RbNiI3 (P63/mmc) was studied in r2SCAN+U+rVV10, where its Curie Weiss temperature equals -85 K.
Within r2SCAN+rVV10, Cs2ReI2Cl4 (I4/mmm) is found to have a Curie Weiss temperature of -65 K.
Within r2SCAN+U+rVV10, CuMn3Br8 (C2/m) is found to have a Curie Weiss temperature of -6.3 K.
Within r2SCAN+U, ZrTiMoO6 (Pc) is found to have a Curie Weiss temperature of 9.6 K.